Simulation summary

ScZn2SbO6 in R3 by PBEsol -> static dielectric constant ε_0 20.0